{"formula": "Ga₂Si₂O₇", "sg": "C2/c", "xc": "derived from a search for surface states (r²SCAN)", "remark": "may differ on a face or cut of like energy", "fraction of the bulk semilocal band gap retained at the surface [%]": 87}
{"formula": "chalcopyrite BeSnAs₂", "xc": "derived from a search for surface states (r²SCAN)", "remark": "may differ on a face or cut of like energy", "fraction of the bulk semilocal band gap retained at the surface [%]": 57}
{"formula": "CdZn₂Se₃", "sg": "Cc", "xc": "derived from a search for surface states (r²SCAN+rVV10)", "remark": "may differ on a face or cut of like energy", "fraction of the bulk semilocal band gap retained at the surface [%]": 98}
{"formula": "BaCd₂O₃", "sg": "Pmmn", "xc": "derived from a search for surface states (r²SCAN)", "fraction of the bulk semilocal band gap retained at the surface [%]": 100}